Simulation summary

[r2SCAN+rVV10 shifted to the HSE06 gap] C4H32Ca3O26P2 (P-1): photon energy at which the direct absorption coefficient reaches 1 μm⁻¹ = 6.81 eV, computed energy difference ΔE (absorption onset minus band gap) = 0.09 eV, photon energy at which the direct absorption coefficient reaches 10 μm⁻¹ = 6.91 eV, direct contribution to the absorption coefficient at 589 nm = 0.00 per μm, ideal solar cell efficiency η (thickness L = 0.5 μm, direct absorption) = 0.0 %
[r2SCAN+rVV10 shifted to the HSE06 gap] C3H7N3O5 (C2/c): photon energy at which the direct absorption coefficient reaches 1 μm⁻¹ = 6.72 eV, computed energy difference ΔE (absorption onset minus band gap) = 0.01 eV, photon energy at which the direct absorption coefficient reaches 10 μm⁻¹ = 6.97 eV, direct contribution to the absorption coefficient at 589 nm = 0.00 per μm, ideal solar cell efficiency η (thickness L = 0.5 μm, direct absorption) = 0.0 %
[r2SCAN shifted to the HSE06 gap] SrMgO2 (Pnma): photon energy at which the direct absorption coefficient reaches 1 μm⁻¹ = 5.32 eV, computed energy difference ΔE (absorption onset minus band gap) = 0.07 eV, photon energy at which the direct absorption coefficient reaches 10 μm⁻¹ = 6.11 eV, direct contribution to the absorption coefficient at 589 nm = 0.00 per μm, ideal solar cell efficiency η (thickness L = 0.5 μm, direct absorption) = 0.0 %
[r2SCAN+rVV10 shifted to the HSE06 gap] C14H18Cl2N6O6Pd (P-1): photon energy at which the direct absorption coefficient reaches 1 μm⁻¹ = 3.38 eV, computed energy difference ΔE (absorption onset minus band gap) = 0.05 eV, photon energy at which the direct absorption coefficient reaches 10 μm⁻¹ = 4.21 eV, direct contribution to the absorption coefficient at 589 nm = 0.00 per μm, ideal solar cell efficiency η (thickness L = 0.5 μm, direct absorption) = 1.7 %